First-principles data

Calculations on the (210) surface of BaCu2S2 (Pnma) (ending in S over S and Ba, from the bulk band edges) with r2SCAN yield an electron affinity of 2.84 eV. Calculations on a (001) slab of intermetallic RuGa3 (P42/mnm) (terminated by half a plane of Ga over RuGa, from the bulk band edges) with r2SCAN yield an electron affinity of 3.93 eV. Calculations on a (041) slab of ZnInF3 (zinc indium fluoride) (Cmcm) (terminated by In over F, F and Zn, from the bulk band edges) with HSE06 yield an electron affinity of 4.09 eV. Calculations on a (001) slab of Ba2F2Te (I4/mmm) (terminated by half a plane of Te over Ba, from the bulk band edges) with HSE06 yield an electron affinity of 2.98 eV. With HSE06, we obtain for a (110) slab of luzonite-type In0.75Ga0.25As (P-43m) (terminated by InGaAs2 over As, from the bulk band edges) an electron affinity of 4.71 eV. Calculations on a (110) slab of TiSnO4 (titanium tin oxide) (Cmmm) (terminated by O over Ti, from the bulk band edges) with HSE06 yield an electron affinity of 5.33 eV. With HSE06, we obtain for a (110) slab of weberite-type La3O7Ta (Cmcm) (terminated by half a plane of O over 2 O and La, from the bulk band edges) an electron affinity of 1.29 eV. Calculations on a (0001) slab of PbSnTe2 (lead tin telluride) (R-3m) (terminated by half a plane of Sn over Te, from the bulk band edges) with r²SCAN+rVV10 yield an electron affinity of 3.77 eV. Calculations on a (10-11) slab of trigonal lanthanum fluoride (terminated by F over half a plane of F, half a plane of F and La, from the bulk band edges) with r2SCAN yield an electron affinity of 1.78 eV. With r²SCAN+rVV10, we obtain for a (001) slab of Sr3InP3 (strontium indium phosphide) (Pnma) (terminated by Sr over Sr and P, from the bulk band edges) an electron affinity of 1.34 eV. With HSE06, we obtain for a (111) slab of Sr3Sn2O7 (strontium tin oxide) (Cmcm) (terminated by O over Sr, from the bulk band edges) an electron affinity of 1.77 eV. Calculations on a (100) slab of ZrMoO5 (zirconium molybdenum oxide) (C2/c) (terminated by O over O and ZrMoO, from the bulk band edges) with HSE06 yield an electron affinity of 4.45 eV. With HSE06, we obtain for a (2-10) slab of Ba3P4O13 (barium tetraphosphate) (P-1) (terminated by O over O (out of 3 O), 2 O (out of 3 O) and 3 O, from the bulk band edges) an electron affinity of 1.72 eV. Calculations on the (001) surface of ZrSe3 (P21/m) (ending in 2 Se over Zr, from the bulk band edges) with r²SCAN+rVV10 yield an electron affinity of 4.99 eV. Calculations on a (001) slab of YZr4O9 (yttrium zirconium oxide) (P1) (terminated by YO over O, Zr and 2 O, from the bulk band edges) with r2SCAN yield an electron affinity of 3.00 eV. With HSE06, we obtain for a (201) slab of post-titanite CaGe2O5 (terminated by O over O and CaGe2O2, from the bulk band edges) an electron affinity of 2.92 eV. Calculations on a (001) slab of Ca2AlMoO6 (calcium aluminum molybdenum oxide) (P21/c) (terminated by half a plane of Ca2O2 over 2 O, from the bulk band edges) with r²SCAN+U yield an electron affinity of 1.98 eV. Calculations on a (110) slab of ordered In0.25Al0.75As (P-43m) (terminated by As over 2 Al, from the bulk band edges) with HSE06 yield an electron affinity of 3.54 eV. With HSE06, we obtain for a (100) slab of MoO2(NO3)2 (molybdenyl nitrate) (P21/c) (terminated by O over ON, from the bulk band edges) an electron affinity of 5.25 eV. Calculations on a (010) slab of ordered Sn0.25Ge0.75Te (Pmn21) (terminated by Ge over SnTe4, from the bulk band edges) with HSE06 yield an electron affinity of 3.55 eV. With HSE06, we obtain for a (20-1) slab of ClInS4Sb2 (C2/m) (terminated by Cl (out of Sb2Cl) over In, from the bulk band edges) an electron affinity of 4.67 eV. Calculations on a (100) slab of GaO6RuSb (P42nm) (terminated by 3 O over GaRuSb, from the bulk band edges) with HSE06 yield an electron affinity of 5.82 eV. Calculations on a (11-20) slab of CaBiO3 (calcium bismuth oxide) (R3) (terminated by 2 O over O, from the bulk band edges) with r2SCAN yield an electron affinity of 4.42 eV. With r²SCAN+U, we obtain for a (010) slab of Na2O8P2V (P21/c) (terminated by Na over O and O, from the bulk band edges) an electron affinity of 3.07 eV. Calculations on a (20-1) slab of θ-alumina (terminated by Al over O, from the bulk band edges) with HSE06 yield an electron affinity of 2.55 eV. As measured, Al2O3 (amorphous) has an electron affinity of 3 eV. Calculations on a (02-21) slab of CuHPO4 (copper hydrogen phosphate) (R-3) (terminated by O (out of CuO) over H, 3 O, P, Cu (out of CuO), O, O, HPO, CuO, Cu, HPO, O, 2 O, 2 O, O, HPO, Cu, CuO, HPO, O, O and CuO, from the bulk band edges) with HSE06 yield an electron affinity of 4.57 eV. Calculations on a (10-11) slab of B12ClCs3H12 (R-3m) (terminated by half a plane of Cs2Cl over H, from the bulk band edges) with r2SCAN yield an electron affinity of 0.05 eV. Calculations on a (001) slab of Ba2GeP2 (P21/c) (terminated by Ge over Ba, from the bulk band edges) with r²SCAN+rVV10 yield an electron affinity of 2.49 eV. With HSE06, we obtain for a (10-1) slab of InPS2Se2 (C2) (terminated by half a plane of Se over S, from the bulk band edges) an electron affinity of 3.96 eV. Calculations on the (11-1) surface of LaSc3(BO3)4 (C2/c) (ending in 3 O over ScO, from the bulk band edges) with HSE06 yield an electron affinity of 1.33 eV. With HSE06, we obtain for a (010) slab of BCuSSe (Cc) (terminated by S over B, from the bulk band edges) an electron affinity of 3.16 eV. Calculations on the (0001) surface of Mg2ScCr3S8 (R-3m) (ending in half a plane of Sc over Mg, from the bulk band edges) with HSE06 yield an electron affinity of 3.22 eV.